DFT results

Mg4N2Se in Cmcm
functional: DFT (PBEsol)
polycrystalline transverse sound velocity: 3.909 km s⁻¹
Debye temperature from elastic constants: 537.3 K